Computed values

r²SCAN+rVV10 gives SnBrF (P4/nmm, No. 129) a density of 5.66 g/cm³, an energy above competing phases of 37 meV/atom and a cohesive energy of 3.56 eV/atom.